First-principles data

compound; case; method; remark; mean energy of the second-lowest minority-spin Ti d level in the conduction band (above the valence band edge) [eV]; bottom of the second-lowest minority-spin Ti d level in the conduction band (above the valence band edge) [eV]; top of the second-lowest minority-spin Ti d level in the conduction band (above the valence band edge) [eV]; filling of the second-lowest minority-spin Ti d level in the conduction band [%]; share on Ti of the second-lowest minority-spin Ti d level in the conduction band [%]
β-Ga2O3 (space group C2/m) doped with 9.5×10²⁰ cm⁻³ Ti substituting for 2.5% of the Ga; neutral dopant in a periodic supercell, site coordinated by 6 O, undoped r2SCAN lattice parameters, without SOC; r²SCAN; "not checked against measurements; dopant states pin the Fermi level, so the carrier count is an estimate"; 5.81; 5.66; 5.92; 0.0; 60